Simulation summary

r2SCAN run on HfIrAg [Cmcm], on the lattice of HfIrCu finished: bulk modulus = 264 GPa
r2SCAN run on Y2CoNi [P4/mmm] finished: bulk modulus = 83 GPa